Computed values

[PBE] Ru (elemental ruthenium) (space group Fm-3m), substitutional Co impurity (Co_Ru), on 1 of 27 sublattice sites: ΔE_sub = 0.3 eV
[PBEsol] Mg2HgSeTe2 (space group I-4m2), Bi substituting for Hg, 1 in 5 (remark: doubtful): ΔE_sub = 1.5 eV
[r2SCAN] Ag7 Li1 (space group Fm-3m), substitutional Cu on the Ag site (Cu_Ag) (next to 12 Ag), on 1 of 28 sublattice sites: ΔE_sub = 0.3 eV
[PBE] SiSSe, Bi substituting for Se in a sheet, 1 in 12 (remark: doubtful): ΔE_sub = 2.3 eV